First-principles data

| Formula | Case | Functional | Remark | Result |
|---|---|---|---|---|
| Ni2Si growth by thermal ALD from successive pulses of NiCl2, SiHCl3 and H2 on a δ-Ni2Si(100) substrate with Ni termination (cell axes b < a < c) | doses: 10 Pa for 2 s then 100 Pa for 10 s then 100 Pa for 10 s, with 5 s purges | a mean-field microkinetic model on optB88-vdW//rev-vdW-DF2 (worse than guessing on published processes) | this model missed its lab check; growth from the precursor alone may be false; saturation is unsure, as dense layers rebuild the surface; self-limited growth, off the film's composition | net Ni gain per ALD cycle at a substrate temperature of 100 °C 1.0 atoms/nm²; net Si gain per ALD cycle at a substrate temperature of 100 °C 0.24 atoms/nm² |
| thermally driven atomic layer deposition of NiSi on (111)-oriented, Ni/Si-terminated NiSi via successive Ni(acac)2, SiHCl3 and H2 doses | doses: 10 Pa for 2 s then 100 Pa for 10 s then 100 Pa for 10 s, with 5 s purges, acac: acetylacetonate | a mean-field microkinetic model on optB88-vdW//rev-vdW-DF2 (worse than guessing on published processes) | this model missed its lab check; growth from the precursor alone may be false; the model has no sink for the precursor's carbon, so any that stays limits growth; some by-products' volatility is assumed; saturation is unsure, as dense layers rebuild the surface; no growth of NiSi, with solid C favoured; that may be false, as this functional puts deposition too far uphill; not yet steady | net Ni gain per ALD cycle at a substrate temperature of 200 °C 0.00 atoms/nm²; net Si gain per ALD cycle at a substrate temperature of 200 °C -0.0089 atoms/nm² |
| NiSi2 thermal ALD (Ni(Me-amd)2/purge/SiH3CH3/purge) on the Si-terminated (111) surface of NiSi2 | doses: 10 Pa for 2 s then 100 Pa for 10 s, with 5 s purges, Me-amd: N,N'-dimethylacetamidinate | a mean-field microkinetic model on optB88-vdW//rev-vdW-DF2 (worse than guessing on published processes) | this model missed its lab check; growth from the precursor alone may be false; the precursor already loosens a ligand as it lands; the model has no sink for the precursor's carbon, so any that stays limits growth; saturation is unsure, as dense layers rebuild the surface; no growth of NiSi2, with solid Si3N4 favoured; that may be false, as this functional puts deposition too far uphill; not yet steady | net Ni gain per ALD cycle at a substrate temperature of 100 °C 0.018 atoms/nm²; net Si gain per ALD cycle at a substrate temperature of 100 °C 0.00 atoms/nm² |